crystal & space group & theory & result \\
\hline
EuTeO4 & P2 & r2SCAN & plasma frequency ω$_p$ 0.35 eV; rms band velocity at the Fermi level 0.28 ×10⁵ m/s; product of electrical resistivity ρ and carrier mean free path λ 135 ×10⁻¹⁶ Ω m²; lowest plasma frequency ω$_p$ 0.20 eV; largest principal value of ω$_p$ 0.41 eV; ρλ along the most favorable axis 96.4 ×10⁻¹⁶ Ω m² \\
tetragonal BaAu$_4$Al$_4$ & No. 87 & r2SCAN & interband part of Im ε(ω) at a photon energy of 3 eV 13; interband part of Im ε(ω) at a photon energy of 5 eV 5.4 \\
tetragonal LaMgMnSi$_2$ & No. 119 & r2SCAN & color coordinate L* 74; CIELAB a* 1; b* 1; C*$_{ab}$ 1 \\
rhombohedral Rb$_4$Sm$_3$NpS$_8$ & No. 166 & r2SCAN+rVV10 & atomic volume 28.3 Å³/atom \\
Rb2CaBe2S4 & C2/m & r2SCAN shifted to the HSE06 gap & n(589 nm, E ⊥ ab) 2.04; real part of the refractive index for E ∥ a at 589 nm 2.07; index of refraction for b-polarized light (589 nm) 2.08 \\
Ba2BiTe4 & C2/m & r2SCAN+rVV10 & real permittivity ε′ at 633 nm 4.2; imaginary part of the dielectric function at 633 nm 7.0 \\
orthorhombic YbReO$_3$ & No. 62 & r2SCAN & site-averaged Re spin moment (incl. induced contributions) 2.5 μ_B \\
IrF3 & Fd-3m & HSE06 & theoretical smallest direct gap 3.51 eV; theoretical band-gap energy (incl. SOC) 3.11 eV; theoretical minimum direct band gap with spin-orbit coupling 3.11 eV \\
trigonal cadmium hexacyanoosmate(II) & No. 162 & r2SCAN & electron effective mass 0.72 m₀ \\
Ba2CuAu6In & C2/m & r2SCAN & total DOS at the Fermi energy calculated with SOC 0.40 per eV per atom \\
monoclinic PdSc$_6$Se$_3$S$_2$ & No. 12 & r2SCAN & Pd 4d partial density of states at the Fermi level per eV per Pd atom 0.095; Sc 3d partial density of states at the Fermi level per eV per Sc atom 0.81; Se 4p partial density of states at the Fermi level per eV per Se atom 0.072; S 3p partial density of states at the Fermi level per eV per S atom 0.039 \\
rhombohedral Rb$_3$(CO$_3$)F & No. 167 & r2SCAN & E$_{hull}$ 6 meV atom⁻¹; E$_{coh}$ 4.53 eV per atom; crystal density 3.72 g/cm³ \\